First-principles data

Compound; Symmetry; System; Functional; Result; lab value
Sn2TaO6; C2, monoclinic; -; r2SCAN+rVV10; "mass per unit volume 7.58 g/cm3; energy above the convex hull of competing phases 59 meV per atom; cohesive energy 5.91 eV atom⁻¹"; -
V(AsO4)F; P41; -; r2SCAN+U+rVV10; E_form -1.9 eV atom⁻¹; -
Mn4Ni3CuAs4; P-43m, cubic; -; r2SCAN; "shear modulus 46 GPa; Young's modulus 122 GPa"; -
AlTaWO7; P-1, triclinic; -; r2SCAN+rVV10; E_form -2.8 eV atom⁻¹; -
Mn3RuGaSb5; P3m1; -; r2SCAN+rVV10; V/N 22 Å³/atom; -
Mn2TaSi; Fm-3m, cubic; double counting: fixed, bands: pbesol, kelvin: 600; PBEsol+DMFT at 600 K with a fixed double counting; magnetic-ion share of the DMFT DOS at the gap edge where that share is smaller (0 if gapless or if a wide band sets the gap) 0.00 %; -
InAlNbSe5; P1, triclinic; -; r2SCAN+rVV10; "maximum local magnetic moment 0.50 μB; μ_0M 0.00 T; energy advantage of parallel spin alignment over the best alternative arrangement -14 meV per magnetic atom"; -
CuPdO2; P42/mmc, tetragonal; -; r2SCAN+U; V/N 12 Å³/atom; -
Zr2AuIn2; P-4m2, tetragonal; -; r2SCAN; "mass per unit volume 9.28 g/cm3; energy above the convex hull of competing phases 72 meV per atom; cohesive energy 4.39 eV atom⁻¹; DOS at E_F 0.34 per eV per atom"; -
Ga5BiP4; P1, triclinic; -; r2SCAN+rVV10; E_form -0.4 eV atom⁻¹; -
HfO2; Pa-3; -; r2SCAN; magnetic moment per atom 0.0 μ_B/atom; -
AlF; P3, trigonal; -; r2SCAN; "mass per unit volume 2.86 g/cm3; energy above the convex hull of competing phases 71 meV per atom; cohesive energy 4.74 eV atom⁻¹; DOS at E_F 0.13 per eV per atom"; -
Mn3CoNiB5; Cmcm, orthorhombic; -; r2SCAN; magnetic moment per atom 0.0 μ_B/atom; -
BaC2; Cmcm; -; a learned potential, on a structure that the potential relaxed and DFT didn't; "equilibrium volume V_0 from ML force field relaxation only (no DFT relaxation) 21.21 Å³/atom; energy of formation ΔE_f from a machine-learned interatomic potential at the geometry optimized with that potential rather than DFT -0.033 eV atom⁻¹; machine-learned force field energy above the hull of competing phases (MLFF-optimised geometry, not optimised by DFT) 120 meV per atom"; BaC2 (I4/mmm): formation enthalpy -18 kcal/mol (298 K)
CuV8O20; Amm2, orthorhombic; (011) slab; r2SCAN; surface energy 0.6 J/m²; -
FeNi3; I4/mmm, tetragonal; -; r2SCAN; bulk modulus 210 GPa; -
Zr2S5; Cmcm, orthorhombic; -; r2SCAN+rVV10; magnetic moment per atom 0.0 μ_B/atom; -
ordered ZnSn0.5Si0.5N2; P21, monoclinic; -; r2SCAN+rVV10; "mass per unit volume 5.93 g/cm3; energy above the convex hull of competing phases 35 meV per atom; cohesive energy 4.41 eV atom⁻¹"; -
FeSi2; Pnma, orthorhombic; -; HSE06; calculated bandgap energy 0.9 eV; FeSi2 (β, Cmce): band gap 0.85 eV (direct)
CsFeMoO5; Pnma, orthorhombic; -; r2SCAN+U; V/N 21 Å³/atom; -
Cr2Cu5Ga3; P4/nmm, tetragonal; -; r2SCAN; E_form -0.1 eV atom⁻¹; -
kotulskite (PdTe); P63/mmc; -; r2SCAN; "shear modulus 19 GPa; Young's modulus 54 GPa"; -
Sb2Te2S; R-3m, rhombohedral; (0001) slab; r2SCAN+rVV10; surface energy 0.2 J/m²; -
ScOsO4; P21/c; -; r2SCAN; "shear modulus 96 GPa; Young's modulus 250 GPa"; -